{"compound": "tetragonal ordered AlAs0.5Sb0.5", "space_group": "No. 115", "method": "GAM", "elastic modulus C13 [GPa]": 34.67, "elastic modulus C33 [GPa]": 86.94, "elastic modulus C44 [GPa]": 42.63, "Poisson's ratio (Hill)": 0.225, "empirical Vickers hardness estimate [GPa]": 5.248, "longitudinal wave velocity of the polycrystalline aggregate [km/s]": 5.073}
{"compound": "AsF4", "space_group": "P1", "system": "at 4.5 GPa", "method": "r2SCAN+D3(BJ)", "theoretical smallest direct gap [eV]": 5.804}
{"compound": "In2GaAl3Sb6", "space_group": "C222", "method": "evGW@r2SCAN", "theoretical band gap [eV]": 1.29}
{"compound": "monoclinic SnGe5S2Te4", "space_group": "No. 8", "system": "-1% [100] uniaxial strain", "method": "r²SCAN", "remark": "without LO-TO splitting", "highest Γ-point phonon frequency [cm⁻¹]": 222}
{"compound": "monoclinic NbScMg2O6", "space_group": "No. 12", "method": "GGA-PBEsol", "E_form [eV/atom]": -2.89}
{"compound": "orthorhombic Ru3Ir", "space_group": "No. 44", "method": "SevenNet-0 (machine-learned potential)", "V/N [A^3/atom]": 14.1}
{"compound": "tetragonal ZnNa2SiSe4", "space_group": "No. 121", "method": "PBEsol+D4", "V/N [A^3/atom]": 21.3}
{"compound": "trigonal Li3FrS2", "space_group": "No. 164", "system": "-2% isotropic strain within the (10-10) plane", "method": "GGA-PBEsol", "V/N [A^3/atom]": 31.5}
{"compound": "cubic IrGe", "space_group": "No. 198", "method": "r²SCAN", "minimum optical phonon frequency ω_min at the Γ point (imaginary modes negative) [cm⁻¹]": 89.02}
{"compound": "trigonal Zn3SSe2", "space_group": "No. 156", "method": "M06-SX", "theoretical smallest direct gap [eV]": 2.678}
{"compound": "orthorhombic Rh5Ta3", "space_group": "No. 65", "system": "+0.8% isotropic strain within the (001) plane", "method": "MACE-MPA-0 (machine-learned potential)", "minimum optical phonon frequency ω_min at the Γ point (imaginary modes negative) [cm⁻¹]": 83.57}
{"compound": "Ti3Mo5", "space_group": "P-4m2", "method": "PET-OMAD-S (machine-learned potential)", "shear modulus (VRH average) [GPa]": 52.89, "VRH Young's modulus [GPa]": 145.4, "elastic modulus C11 [GPa]": 260.0, "elastic modulus C12 [GPa]": 177.1, "elastic modulus C13 [GPa]": 144.5, "elastic modulus C33 [GPa]": 287.6}
{"compound": "Cd6TeSe5", "space_group": "P31m", "method": "HSE", "remark": "doubtful: it includes the strain energy of another functional's geometry", "ΔE_mix vs. P63mc CdSe and P63mc CdTe [meV atom⁻¹]": 5.520}
{"compound": "Ba2SbZnN", "space_group": "P4/mmm", "method": "HSE", "shear modulus (VRH average) [GPa]": 28.07, "VRH Young's modulus [GPa]": 69.29, "elastic modulus C11 [GPa]": 87.93, "elastic modulus C12 [GPa]": 12.92, "elastic modulus C13 [GPa]": 21.06, "elastic modulus C33 [GPa]": 109.1}
{"compound": "orthorhombic WSnCu6Se4S4", "space_group": "No. 44", "method": "r2SCAN+SOC", "theoretical band gap [eV]": 0.51}
{"compound": "tetragonal MgCu2Sr2O2Se2", "space_group": "No. 139", "method": "HSE", "theoretical smallest direct gap [eV]": 2.381, "directionally averaged hole effective mass (harmonic mean) [m_e]": 0.593, "shear modulus (VRH average) [GPa]": 48.48, "VRH Young's modulus [GPa]": 119.8, "elastic modulus C11 [GPa]": 165.0, "elastic modulus C12 [GPa]": 56.08}